formula & case & method & mean distance from Al to 2 O neighbours (for the defect's Al) [Å] \\
\hline
cubic Y$_{2}$O$_{3}$ & Al-for-Y substitution next to an O vacancy, charge state -2, C1 symmetry & RPBE at r²SCAN's lattice & 1.856 \\